First-principles data

We ran PBE+D3(BJ) on a sheet of W3S4Se2 (Cm) (4 layers) (remark: doubtful) and found that its ionisation energy is 3.8 eV.
When a (11-20)-oriented surface of calcium cadmium phosphide CaCd2P2 (#164) (film thickness 4.3 Å) is calculated with PBE0@PBE, the ionisation energy is 5.4 eV.
When a (100)-oriented surface of sodium aurate (NaAuO2) (#12) (film thickness 6.0 Å) is calculated with DFT (LDA), the ionisation energy is 6.0 eV.
We ran DFT (PBEsol) on a freestanding sheet of W2MoTeS2Se3 (remark: doubtful) and found that its ionisation energy is 5.4 eV.
We ran DFT (PBEsol) on a (10-10)-oriented surface of wurtzite mercury telluride (film thickness 12.0 Å) and found that its ionisation energy is 4.9 eV. As measured, HgTe (F-43m) has an ionisation energy of 5.5 eV (photoelectric threshold).
When a sheet of Ge4Te3Se is calculated with PW91, the ionisation energy is 4.5 eV.
We ran DFT (PBEsol) on a (110)-oriented surface of HfGeTe4 (#36) (film thickness 3.8 Å) and found that its ionisation energy is 5.1 eV.
When a (100)-oriented surface of tetragonal hafnia (film thickness 7.1 Å) is calculated with DFT (PBE), the ionisation energy is 5.8 eV.
We ran HSE06@PBE on a (11-20)-oriented surface of ferroelectric lithium niobate (film thickness 10.3 Å) and found that its ionisation energy is 8.1 eV.
When a (110)-oriented surface of tin hafnium oxide SnHfO4 (#109) (film thickness 4.8 Å) is calculated with revPBE, the ionisation energy is 7.5 eV.
We ran PBE+D3(BJ) on a (11-20)-oriented surface of K2Be2AsP (#187) (film thickness 7.6 Å) and found that its ionisation energy is 3.7 eV.
We ran PBE+rVV10L on a (110)-oriented surface of gallium antimonide (GaSb) (film thickness 13.2 Å) and found that its ionisation energy is 4.5 eV. Measurements on it find an ionisation energy of 4.79 eV (single crystal, (110) face, 1x1 surface).